First-principles data

formula, symmetry, case, functional, density of states within about 0.2 eV of the Fermi level [states/eV per atom]
Au2In6Sn, "P-3m1, #164", -, BEEF-vdW, 0.355
Hf6PtSe2, P-62m, "(10-10) surface, 6.4 Å film", HISS, 0.723